DFT results

zinc(II) selenide, selenium–zinc divacancy, minimum-energy configuration at every charge state / HSE06 (remark: it may have changed its form; not checked against measurements) / charge transition level ε(+1/0) relative to the VBM at -2% biaxial strain in the (001) plane, most favorable defect orientation: 0.071 eV